According to WC, gittinsite (CaZrSi2O7) has a calculated band gap E_g of 4.8 eV.

According to mBEEF, RuIr3(110) surface in P4/mmm (thickness t = 7.6 Å) has a work function of 5.6 eV.

At the GGA-PBEsol level, InAl2P2As(10-10) surface in P63mc (thickness t = 6.9 Å) shows an ionisation energy of 5.0 eV.

According to GGA-PBEsol, tetragonal cesium strontium chloride(100) surface (thickness t = 3.9 Å) has a calculated band gap E_g of 4.3 eV.